{"compound": "WO2F2", "space_group": "#26", "system": "nanosheet, thickness 1 layer", "method": "PBE", "CBM depth below vacuum [eV]": 6.79}